[r2SCAN+rVV10] AlN(10-10) with 1 ML NH2 atop surface Al and 1 ML H atop surface N (one per site), band of the N-C stretch of CH3 bonded to N (the 3rd highest in wavenumber of 3 such; 2 modes per cell) at the reacting site after the step N-H* + Hf(NEtMe)4 → N-Hf(NEtMe)3* + HNEtMe, cell covering 0.9 square nanometres (remark: noisy force constants; the product may have lower forms): Cartesian interatomic force constant along the bond = 18.7 eV/Å², contribution of the assigned motion to the band = 32 %